Calculated properties

RPBE gives chlorine substituted on the Al sublattice at the symmetric (112)[1$\bar{1}$0] tilt grain boundary in θ-CuAl$_{2}$ (1.21 solutes per nm² of boundary) (remark: not checked against measurements; may include another fault beside the boundary; a lower structure may exist) a ΔE$_{seg}$, most stable site, referenced to the like site in bulk CuAl$_{2}$ (negative for binding) of -0.83 eV.